According to MACE-MPA-0 (machine-learned potential), InB₂P₃ (Cmcm, no. 63) (remark: doubtful: it includes the strain energy of another functional's geometry) has a formation energy from the elements of 0.25 eV atom⁻¹.
According to DFT (PBE), 4H-germanium (P6₃/mmc, no. 194) ((0001) plane strained biaxially by +2.4%, remaining dimensions unchanged) has a lowest optical phonon frequency at Γ (imaginary shown as negative) of 45.50 cm⁻¹.
At the RPBE level, Zr₂Ni₂GeSi₃ (Pm, no. 6) shows a DOS near EF (about ±0.2 eV) of 0.557 states/eV per atom.
According to DFT (PBEsol), SnGeO4 (Pmn21) has a mean atomic volume of 10.8 Å^3/atom.
At the MACE-MPA-0 (machine-learned potential) level, Au₄In₂Pd₃Sb₃ (P3m1, no. 156) shows a lowest optical phonon frequency at Γ (imaginary shown as negative) of 11.60 cm⁻¹.
At the DFT (PBEsol) level, KVOSe (Pmm2, no. 25) shows a mean atomic volume of 22.2 Å^3/atom.
At the DFT (PBEsol) level, Sr₄PtO₆ (R3̄c, no. 167) (-1% strain applied along the [11̄00] axis) (remark: doubtful) shows a conduction-band effective mass of 2.16 m0.
According to CHGNet 0.3.0 (machine-learned potential), Ti2MnFe (P4/mmm) (+1.5% biaxial strain in the (001) plane) (remark: without LO-TO splitting) has a highest-frequency Γ mode without LO–TO splitting of 272 cm⁻¹.